Computed values

Q: What does HSE06 hybrid DFT give for vanadium at the Zr position in monoclinic zirconium oxide [P2$_{1}$/c] (charge 0, spin 1/2, about C1 symmetry, nucleus: O with 1 V at 1.76 Å and 2 Zr at 2.27 to 2.28 Å, 1.76 Å from the atom with the most spin)?
A: The principal ¹⁷O hyperfine value (smallest in size) is 2.76 MHz, the principal ¹⁷O hyperfine value (middle in size) is 7.38 MHz, the principal ¹⁷O hyperfine value (largest in size) is 15.4 MHz and the core-polarization part of the isotropic ¹⁷O hyperfine coupling is -7.54 MHz.

Q: What does HSE06 hybrid DFT give for the In-In pair (In$_\text{Hf}$–In$_\text{Hf}$) in monoclinic hafnium dioxide (charge -1, spin 1/2, about C1 symmetry, nucleus: O with 1 Hf at 2.12 Å and 2 In at 2.19 to 2.27 Å, with the most spin) (remark: this charge is never the stable one)?
A: The principal ¹⁷O hyperfine value (smallest in size) is 81.0 MHz, the principal ¹⁷O hyperfine value (middle in size) is 81.5 MHz, the principal ¹⁷O hyperfine value (largest in size) is -298 MHz and the core-polarization part of the isotropic ¹⁷O hyperfine coupling is 108 MHz.

Q: What does HSE06 hybrid DFT give for Hg on Al's site in α-Al2O3 [R-3c] (charge +2, spin 1/2, about C1 symmetry, nucleus: O with 3 Al at 1.87 to 2.04 Å and 1 Hg at 2.18 Å, with the most spin)?
A: The principal ¹⁷O hyperfine value (smallest in size) is 13.9 MHz, the principal ¹⁷O hyperfine value (middle in size) is 14.3 MHz, the principal ¹⁷O hyperfine value (largest in size) is -152 MHz and the core-polarization part of the isotropic ¹⁷O hyperfine coupling is 47.1 MHz.

Task: estimate the HSE06 hybrid DFT result for the Ga-K pair (Ga$_\text{Si}$–K$_\text{i}$) in α-quartz silicon dioxide (charge +1, spin 1/2, about C1 symmetry, nucleus: O with 1 Si at 1.69 Å and 1 Ga at 1.93 Å, with the most spin) (remark: HSE06, which gave the structure, may spread the hole too far).
Answer: principal ¹⁷O hyperfine value (smallest in size) 63.9 MHz, principal ¹⁷O hyperfine value (middle in size) 65.1 MHz, principal ¹⁷O hyperfine value (largest in size) -268 MHz and core-polarization part of the isotropic ¹⁷O hyperfine coupling 93.4 MHz

Task: estimate the HSE06 hybrid DFT result for the Fe-Zn pair (Fe$_\text{Ga}$–Zn$_\text{Ga}$) in monoclinic gallia (charge -1, spin 5/2, on the Ga site with 4 O at a mean 1.84 Å and the Ga site with 6 O at a mean 2.00 Å, about C1 symmetry, nucleus: O with 3 Ga at 1.85 to 2.09 Å and 1 Fe at 2.15 Å, 2.15 Å from the atom with the most spin).
Answer: principal ¹⁷O hyperfine value (smallest in size) -6.60 MHz, principal ¹⁷O hyperfine value (middle in size) -6.81 MHz, principal ¹⁷O hyperfine value (largest in size) -14.5 MHz and core-polarization part of the isotropic ¹⁷O hyperfine coupling 1.69 MHz

Q: What does HSE06 hybrid DFT give for the N-N pair (N$_\text{O}$–N$_\text{O}$) in InGaZnO$_{4}$ (indium gallium zinc oxide) [P2/m] (Ga and Zn ordered in rows, charge +1, spin 1/2, on the O site with 2 Ga and 2 Zn at a mean 1.99 Å and the O site with 2 Ga and 2 Zn at a mean 1.99 Å, about C2h symmetry, nucleus: O with 2 Ga at 1.87 to 1.93 Å and 2 Zn at 1.98 to 2.25 Å, 2.83 Å from the atom with the most spin, mean of 4 alike)?
A: The principal ¹⁷O hyperfine value (smallest in size) is -1.02 MHz, the principal ¹⁷O hyperfine value (middle in size) is 3.93 MHz, the principal ¹⁷O hyperfine value (largest in size) is 4.10 MHz and the core-polarization part of the isotropic ¹⁷O hyperfine coupling is 1.18 MHz.

Q: What does HSE06 hybrid DFT give for Tc at the Mg position in MgO (magnesia) [Fm-3m] (charge +2, spin 3/2, about Oh symmetry, nucleus: O with 1 Tc at 2.02 Å and 5 Mg at 2.15 to 2.24 Å, 2.02 Å from the atom with the most spin, mean of 6 alike)?
A: The principal ¹⁷O hyperfine value (smallest in size) is 4.52 MHz, the principal ¹⁷O hyperfine value (middle in size) is -4.73 MHz, the principal ¹⁷O hyperfine value (largest in size) is -4.73 MHz and the core-polarization part of the isotropic ¹⁷O hyperfine coupling is 3.38 MHz.

Q: What does HSE06 hybrid DFT give for the N-vacancy pair (N$_\text{O}$–V$_\text{O}$) in rutile germanium oxide [P4$_{2}$/mnm] (charge 0, spin 1/2, about C2v symmetry, nucleus: O with 3 Ge at 1.87 to 1.93 Å, 1.87 Å from the atom with the most spin, mean of 4 alike) (remark: this charge is never the stable one)?
A: The principal ¹⁷O hyperfine value (smallest in size) is -37.3 MHz, the principal ¹⁷O hyperfine value (middle in size) is -37.5 MHz, the principal ¹⁷O hyperfine value (largest in size) is -54.4 MHz and the core-polarization part of the isotropic ¹⁷O hyperfine coupling is 3.80 MHz.

Task: estimate the HSE06 hybrid DFT result for Sn at the Hf position in zircon-type hafnium orthosilicate (charge -1, spin 1/2, about D2d symmetry, nucleus: O with 1 Si at 1.61 Å, 1 Hf at 2.17 Å and 1 Sn at 2.20 Å, 2.2 Å from the atom with the most spin, mean of 4 alike) (remark: this charge is never the stable one).
Answer: principal ¹⁷O hyperfine value (smallest in size) -94.6 MHz, principal ¹⁷O hyperfine value (middle in size) -95.0 MHz, principal ¹⁷O hyperfine value (largest in size) -124 MHz and core-polarization part of the isotropic ¹⁷O hyperfine coupling 6.56 MHz

Q: What does HSE06 hybrid DFT give for F on O's site next to La on Zr's site in HfZrO4 [Pc] (polar orthorhombic phase, Hf and Zr in alternate (001) planes, charge -1, spin 1/2, on the O site with 1 Hf and 2 Zr at a mean 2.11 Å, about C1 symmetry, nucleus: O with 2 Hf at 2.13 to 2.19 Å and 2 Zr at 2.14 to 2.17 Å, 2.17 Å from the atom with the most spin) (remark: this charge is never the stable one)?
A: The principal ¹⁷O hyperfine value (smallest in size) is 3.93 MHz, the principal ¹⁷O hyperfine value (middle in size) is 5.19 MHz, the principal ¹⁷O hyperfine value (largest in size) is -14.9 MHz and the core-polarization part of the isotropic ¹⁷O hyperfine coupling is 3.67 MHz.

Q: What does HSE06 hybrid DFT give for the Ga-Sb pair (Ga$_\text{Sn}$–Sb$_\text{Sn}$) in rutile stannic oxide (charge +1, spin 1/2, about Cs symmetry, nucleus: O with 1 Ga at 1.99 Å and 2 Sn at 2.07 Å, 2.8 Å from the atom with the most spin, mean of 2 alike)?
A: The principal ¹⁷O hyperfine value (smallest in size) is 1.29 MHz, the principal ¹⁷O hyperfine value (middle in size) is 1.39 MHz, the principal ¹⁷O hyperfine value (largest in size) is -12.8 MHz and the core-polarization part of the isotropic ¹⁷O hyperfine coupling is 3.72 MHz.

Task: estimate the HSE06 hybrid DFT result for Tc at the Ti position in rutile (titania) (charge -2, spin 3/2, about Cs symmetry, nucleus: O with 2 Ti at 1.93 to 1.95 Å and 1 Tc at 2.00 Å, 2.0 Å from the atom with the most spin) (remark: this charge is never the stable one).
Answer: principal ¹⁷O hyperfine value (smallest in size) -0.06 MHz, principal ¹⁷O hyperfine value (middle in size) -0.21 MHz, principal ¹⁷O hyperfine value (largest in size) 3.64 MHz and core-polarization part of the isotropic ¹⁷O hyperfine coupling 1.30 MHz